cubic ScFeRhIr (F$\bar{4}$3m, No. 216) by r²SCAN => electron occupation of the 5d subshell per iridium atom 8.1, centroid of the occupied Ir 5d PDOS (E$_{F}$ = 0) -3.27 eV
trigonal K$_{3}$Zn$_{2}$NiF$_{9}$ (P$\bar{3}$m1, No. 164) by r²SCAN+U => electron occupation of the 3p subshell per potassium atom 6.0, mean energy of the filled potassium 3p states measured from the valence band edge -10.93 eV, electron occupation of the 3d subshell per zinc atom 10, mean energy of the filled zinc 3d states measured from the valence band edge -3.50 eV, electron occupation of the 3d subshell per nickel atom 8.1, mean energy of the filled nickel 3d states measured from the valence band edge -1.89 eV
orthorhombic YAuSnTe$_{3}$ (Cmcm, No. 63) by r²SCAN+rVV10 => electron occupation of the 5s subshell per tellurium atom 1.8, centroid of the occupied Te 5s PDOS (E$_{F}$ = 0) -11.51 eV, electron occupation of the 5p subshell per tellurium atom 4.5, centroid of the occupied Te 5p PDOS (E$_{F}$ = 0) -2.94 eV
orthorhombic AgAu$_{2}$PS$_{4}$ (I222, No. 23) by r²SCAN+rVV10 => electron occupation of the 4d subshell per silver atom 9.9, mean energy of the filled silver 4d states measured from the valence band edge -3.35 eV, electron occupation of the 5d subshell per gold atom 9.6, mean energy of the filled gold 5d states measured from the valence band edge -3.40 eV, electron occupation of the 3p subshell per phosphorus atom 2.8, electron occupation of the 3p subshell per sulfur atom 4.5
monoclinic Cs$_{2}$TlAcBr$_{6}$ (P2$_{1}$/c, No. 14) by r²SCAN+rVV10 => electron occupation of the 5f subshell per actinium atom 0.4, mean energy of the filled actinium 5f states measured from the valence band edge -1.20 eV, electron occupation of the 4p subshell per bromine atom 5.5, mean energy of the filled bromine 4p states measured from the valence band edge -1.39 eV
orthorhombic LaPtZn$_{2}$Ge (Imm2, No. 44) by r²SCAN => electron occupation of the 3d subshell per zinc atom 9.9, centroid of the occupied Zn 3d PDOS (E$_{F}$ = 0) -7.37 eV, electron occupation of the 4s subshell per germanium atom 1.5, centroid of the occupied Ge 4s PDOS (E$_{F}$ = 0) -8.90 eV, electron occupation of the 4p subshell per germanium atom 3.4, centroid of the occupied Ge 4p PDOS (E$_{F}$ = 0) -2.97 eV
cubic ZrCo$_{4}$Al (F$\bar{4}$3m, No. 216) by r²SCAN => electron occupation of the 4d subshell per zirconium atom 3.3, centroid of the occupied Zr 4d PDOS (E$_{F}$ = 0) -2.92 eV, electron occupation of the 3d subshell per cobalt atom 7.8, centroid of the occupied Co 3d PDOS (E$_{F}$ = 0) -2.66 eV, electron occupation of the 3p subshell per aluminum atom 2.5, centroid of the occupied Al 3p PDOS (E$_{F}$ = 0) -3.71 eV
rhombohedral Ni$_{6}$Au$_{2}$NS (R$\bar{3}$m, No. 166) by r²SCAN => electron occupation of the 3p subshell per sulfur atom 4.5, centroid of the occupied S 3p PDOS (E$_{F}$ = 0) -6.83 eV
tetragonal Y$_{2}$Pt$_{3}$AgGe$_{4}$ (P$\bar{4}$m2, No. 115) by r²SCAN => electron occupation of the 4s subshell per germanium atom 1.4, centroid of the occupied Ge 4s PDOS (E$_{F}$ = 0) -9.40 eV, electron occupation of the 4p subshell per germanium atom 3.0, centroid of the occupied Ge 4p PDOS (E$_{F}$ = 0) -3.92 eV
monoclinic Ag$_{2}$AuAlF$_{6}$ (C2/m, No. 12) by r²SCAN => electron occupation of the 4d subshell per silver atom 9.9, mean energy of the filled silver 4d states measured from the valence band edge -1.56 eV, electron occupation of the 5d subshell per gold atom 9.5, mean energy of the filled gold 5d states measured from the valence band edge -2.37 eV, electron occupation of the 3p subshell per aluminum atom 0.5, mean energy of the filled aluminum 3p states measured from the valence band edge -5.49 eV
LaAg6Si2 (P4/mmm) by r²SCAN => electron occupation of the 3p subshell per silicon atom 3.1, centroid of the occupied Si 3p PDOS (E$_{F}$ = 0) -3.27 eV
orthorhombic MnRhPd$_{14}$ (Amm2, No. 38) by r²SCAN => electron occupation of the 3d subshell per manganese atom 5.4, centroid of the occupied Mn 3d PDOS (E$_{F}$ = 0) -2.74 eV, electron occupation of the 4d subshell per rhodium atom 8.2, centroid of the occupied Rh 4d PDOS (E$_{F}$ = 0) -2.42 eV, electron occupation of the 4d subshell per palladium atom 9.3, centroid of the occupied Pd 4d PDOS (E$_{F}$ = 0) -2.63 eV
La4OS4Cl2 (Cmc21) by r²SCAN => electron occupation of the 3p subshell per sulfur atom 4.7, mean energy of the filled sulfur 3p states measured from the valence band edge -1.23 eV, electron occupation of the 3p subshell per chlorine atom 5.4, mean energy of the filled chlorine 3p states measured from the valence band edge -3.51 eV
orthorhombic PtAsS (Pca2$_{1}$, No. 29) by r²SCAN => electron occupation of the 3p subshell per sulfur atom 4.4, centroid of the occupied S 3p PDOS (E$_{F}$ = 0) -5.00 eV
Sr2Au6SnSi (Pmmn) by r²SCAN => electron occupation of the 5d subshell per gold atom 9.7, centroid of the occupied Au 5d PDOS (E$_{F}$ = 0) -4.86 eV, electron occupation of the 5s subshell per tin atom 1.6, centroid of the occupied Sn 5s PDOS (E$_{F}$ = 0) -8.13 eV, electron occupation of the 5p subshell per tin atom 3.3, centroid of the occupied Sn 5p PDOS (E$_{F}$ = 0) -3.41 eV
orthorhombic BaLaRh$_{2}$In$_{4}$ (Amm2, No. 38) by r²SCAN => electron occupation of the 4d subshell per rhodium atom 8.5, centroid of the occupied Rh 4d PDOS (E$_{F}$ = 0) -2.23 eV, electron occupation of the 5s subshell per indium atom 1.2, centroid of the occupied In 5s PDOS (E$_{F}$ = 0) -5.87 eV, electron occupation of the 5p subshell per indium atom 2.1, centroid of the occupied In 5p PDOS (E$_{F}$ = 0) -2.66 eV
Tl3Bi2CrSe6 (C2/m) by r²SCAN+rVV10 => electron occupation of the 6s subshell per thallium atom 1.9, mean energy of the filled thallium 6s states measured from the valence band edge -5.06 eV, electron occupation of the 6p subshell per thallium atom 1.0, electron occupation of the 6s subshell per bismuth atom 2.0, mean energy of the filled bismuth 6s states measured from the valence band edge -10.56 eV, electron occupation of the 6p subshell per bismuth atom 2.3
monoclinic La$_{4}$SnBi$_{2}$Se (P2/m, No. 10) by r²SCAN+rVV10 => electron occupation of the 5p subshell per tin atom 3.0, centroid of the occupied Sn 5p PDOS (E$_{F}$ = 0) -1.00 eV, electron occupation of the 6s subshell per bismuth atom 1.6, centroid of the occupied Bi 6s PDOS (E$_{F}$ = 0) -10.32 eV, electron occupation of the 6p subshell per bismuth atom 3.7, centroid of the occupied Bi 6p PDOS (E$_{F}$ = 0) -1.81 eV
trigonal RbBaAsI$_{6}$ (P312, No. 149) by r²SCAN+rVV10 => electron occupation of the 4p subshell per rubidium atom 6.0, mean energy of the filled rubidium 4p states measured from the valence band edge -9.85 eV, electron occupation of the 5p subshell per barium atom 6.0, mean energy of the filled barium 5p states measured from the valence band edge -11.97 eV, electron occupation of the 4s subshell per arsenic atom 2.0, mean energy of the filled arsenic 4s states measured from the valence band edge -9.73 eV
tetragonal LaRhAgSn$_{2}$ (P4/nmm, No. 129) by r²SCAN => electron occupation of the 4d subshell per silver atom 9.8, centroid of the occupied Ag 4d PDOS (E$_{F}$ = 0) -4.96 eV, electron occupation of the 5s subshell per tin atom 1.4, centroid of the occupied Sn 5s PDOS (E$_{F}$ = 0) -7.65 eV, electron occupation of the 5p subshell per tin atom 2.8, centroid of the occupied Sn 5p PDOS (E$_{F}$ = 0) -2.65 eV
CuSe (F-43m) by r²SCAN => electron occupation of the 3d subshell per copper atom 9.6, centroid of the occupied Cu 3d PDOS (E$_{F}$ = 0) -2.65 eV, electron occupation of the 4p subshell per selenium atom 4.7, centroid of the occupied Se 4p PDOS (E$_{F}$ = 0) -3.20 eV
rhombohedral Mg$_{2}$Au$_{4}$ZnGe (R$\bar{3}$m, No. 166) by r²SCAN => electron occupation of the 4p subshell per germanium atom 3.3, centroid of the occupied Ge 4p PDOS (E$_{F}$ = 0) -3.94 eV
tetragonal LaAg$_{2}$Zn$_{2}$ (I4/mmm, No. 139) by r²SCAN => electron occupation of the 3d subshell per zinc atom 10, centroid of the occupied Zn 3d PDOS (E$_{F}$ = 0) -7.47 eV
tetragonal Sr$_{2}$Ag$_{3}$In$_{4}$Ge (P$\bar{4}$m2, No. 115) by r²SCAN => electron occupation of the 4d subshell per silver atom 9.8, centroid of the occupied Ag 4d PDOS (E$_{F}$ = 0) -5.13 eV, electron occupation of the 5s subshell per indium atom 1.4, centroid of the occupied In 5s PDOS (E$_{F}$ = 0) -5.49 eV, electron occupation of the 5p subshell per indium atom 2.5, centroid of the occupied In 5p PDOS (E$_{F}$ = 0) -2.48 eV
Sr4Ag3Au5 (Pm) by r²SCAN => electron occupation of the 4d subshell per silver atom 9.9, centroid of the occupied Ag 4d PDOS (E$_{F}$ = 0) -4.89 eV, electron occupation of the 5d subshell per gold atom 9.8, centroid of the occupied Au 5d PDOS (E$_{F}$ = 0) -4.52 eV
monoclinic Ni$_{5}$Si$_{2}$ (C2/c, No. 15) by r²SCAN => electron occupation of the 3d subshell per nickel atom 8.9, centroid of the occupied Ni 3d PDOS (E$_{F}$ = 0) -2.21 eV, electron occupation of the 3p subshell per silicon atom 3.1, centroid of the occupied Si 3p PDOS (E$_{F}$ = 0) -4.98 eV
hexagonal Sc$_{4}$AlC$_{2}$S (P$\bar{6}$m2, No. 187) by r²SCAN => electron occupation of the 3d subshell per scandium atom 1.7, centroid of the occupied Sc 3d PDOS (E$_{F}$ = 0) -2.32 eV, electron occupation of the 3p subshell per aluminum atom 2.3, centroid of the occupied Al 3p PDOS (E$_{F}$ = 0) -1.54 eV, electron occupation of the 2p subshell per carbon atom 3.5, centroid of the occupied C 2p PDOS (E$_{F}$ = 0) -1.74 eV
berlinite-type gallium(III) phosphate by r²SCAN => electron occupation of the 4s subshell per gallium atom 0.5, mean energy of the filled gallium 4s states measured from the valence band edge -7.14 eV, electron occupation of the 4p subshell per gallium atom 0.8, mean energy of the filled gallium 4p states measured from the valence band edge -4.37 eV, electron occupation of the 3p subshell per phosphorus atom 1.0, mean energy of the filled phosphorus 3p states measured from the valence band edge -4.77 eV
triclinic C$_{28}$H$_{18}$N$_{6}$O$_{10}$Zn$_{2}$ (P$\bar{1}$, No. 2) by r²SCAN+rVV10 => electron occupation of the 3d subshell per zinc atom 9.9, mean energy of the filled zinc 3d states measured from the valence band edge -4.97 eV, electron occupation of the 2p subshell per carbon atom 2.6, mean energy of the filled carbon 2p states measured from the valence band edge -5.30 eV, electron occupation of the 2p subshell per oxygen atom 4.7, mean energy of the filled oxygen 2p states measured from the valence band edge -3.82 eV
Sc2ZnGa2 (P4/mbm) by r²SCAN => electron occupation of the 3d subshell per scandium atom 1.9, centroid of the occupied Sc 3d PDOS (E$_{F}$ = 0) -1.48 eV, electron occupation of the 3d subshell per zinc atom 9.9, centroid of the occupied Zn 3d PDOS (E$_{F}$ = 0) -7.37 eV, electron occupation of the 4s subshell per gallium atom 1.2, centroid of the occupied Ga 4s PDOS (E$_{F}$ = 0) -6.68 eV
rhombohedral Ba$_{2}$MgAg$_{6}$Al (R$\bar{3}$m, No. 166) by r²SCAN => electron occupation of the 5p subshell per barium atom 6.0, centroid of the occupied Ba 5p PDOS (E$_{F}$ = 0) -14.41 eV, electron occupation of the 4d subshell per silver atom 9.9, centroid of the occupied Ag 4d PDOS (E$_{F}$ = 0) -5.07 eV, electron occupation of the 3p subshell per aluminum atom 3.0, centroid of the occupied Al 3p PDOS (E$_{F}$ = 0) -2.47 eV
monoclinic Zr$_{2}$SeS$_{2}$ (C2/m, No. 12) by r²SCAN => electron occupation of the 4d subshell per zirconium atom 2.9, electron occupation of the 4p subshell per selenium atom 4.5, centroid of the occupied Se 4p PDOS (E$_{F}$ = 0) -4.04 eV, electron occupation of the 3p subshell per sulfur atom 4.6, centroid of the occupied S 3p PDOS (E$_{F}$ = 0) -4.58 eV